Simulation summary

S on O's site in MgO [Fm-3m] was studied in r2SCAN, where its Bader charge of the S atom in charge state 0 equals -1.69 e.